Calculated properties

1. AuCl₆CuK₂ (I4/mmm), share: 40: HSE06 with 40% exact exchange Eg (HSE06, α = 40%) 0.93 eV